Heusler Pd2TiAl in Fm-3m, (111) surface, ending in Pd over Al; r2SCAN; work function φ: 4.01 eV
Ba1 N2 O2 Si2 in Pbcn, substitutional vanadium on the silicon site; r²SCAN with HSE06 band edges; unpaired-spin count for q = +1: 0.00; unpaired-spin count for q = 0: 1; unpaired-spin count for q = -1: 2
orthorhombic disilicon dinitride oxide, zinc diffusing interstitially, charge state +2; RPA+ on r²SCAN's orbitals (remark: this method missed its lab check); activation energy for migration along [0 0 1]: 0.78 eV
bixbyite In2O3 in Ia-3, Ga on In's site next to W on In's site; HSE06; association energy for Fermi level at the host's own trapped hole's level (energy cost of separating the pair): 0.09 eV; association energy for EF = Ev + Eg/2 (energy cost of separating the pair): 0.21 eV; association energy for n-type limit, EF = Ec (energy cost of separating the pair): 0.21 eV; association energy for neutral pair from neutral constituents (energy cost of separating the pair): 0.21 eV
cobalt niobium sulfide CoNb3S6 in P6322, (0001) surface, terminated by half a plane of Co, with 3 S beneath; r2SCAN; outward displacement of the outermost Co atoms relative to the slab centre: -0.38 Å
low-temperature monoclinic barium bismuth oxide in P21/c, bismuth vacancy (VBi), 2d position, fractional coordinates 0.5, 0, 0.5, optimal growth conditions for forming this defect; r²SCAN with HSE06 band edges (remark: further charges may be stable); formation energy (charge +3, Fermi level at VBM): 0.37 eV; formation energy (charge +1, Fermi level at VBM): 1.25 eV; formation energy (charge 0, Fermi level at VBM): 1.95 eV
magnesium zinc sulfide MgZn3S4 in I-42m, zinc vacancy (VZn), Wyckoff position 4d (0, 0.5, 0.25); HSE06 (remark: further charges may be stable); ε(2+/0) − Ev: 0.72 eV; Ec − ε(2+/0): 2.89 eV; ε(0/2-) − Ev: 1.29 eV; Ec − ε(0/2-): 2.33 eV
silver cobalt sulfide AgCo2S4 in Fd-3m, neutral silver vacancy (VAg), in the silver-rich limit; r2SCAN; formation enthalpy: 1.18 eV
CaF2 in Fm-3m, V on Ca's site; r²SCAN with HSE06 band edges; unpaired-spin count for q = +3: 0.00; unpaired-spin count for q = +2: 1; unpaired-spin count for q = +1: 2; unpaired-spin count for q = 0: 3; unpaired-spin count for q = -1: 4
Al7 B1 N8 in Cm, nitrogen vacancy (VN), Wyckoff position 2a at (0.42, 0, 0.67), chemical potentials most favourable to the defect; r²SCAN with HSE06 band edges; formation energy (charge -3, Fermi level at VBM): 18.09 eV
Cl12 Cs4 Sb1 Tl1 in I41/amd, (101) surface, terminated by half a plane of Cs2Cl2, with TlCl4 beneath, from the bulk band edges; HSE06; electron affinity: 5.26 eV
scandium zinc oxide Sc3ZnO in Pm-3m, (111) surface, O-terminated, with Sc3Zn beneath; r2SCAN; work function φ: 4.41 eV
4H-carborundum in P63mc, complex of substitutional oxygen on the carbon site and substitutional oxygen on the carbon site (OC–OC); HSE06 (remark: O_C–O_C(+4) may not be converged); association energy for p-type limit, EF = Ev (energy cost of separating the pair): -1.59 eV
potassium hexaiodotellurate(IV) (K2TeI6) in P21/c, potassium vacancy (VK); r²SCAN+rVV10 with HSE06 band edges (remark: further charges may be stable); ε(0/1-) − Ev: 0.47 eV; Ec − ε(0/1-): 1.70 eV
NaErSe2 in R-3m, (10-11) surface, ending in half a plane of Na over Se; r2SCAN; outward displacement of the outermost Na atoms relative to the slab centre: -0.25 Å
calcium scandium molybdenum oxide Ca2ScMoO6 in P21/c, (10-1) surface, O-terminated, with O and O beneath, from the bulk band edges; r²SCAN+U; electron affinity: 3.55 eV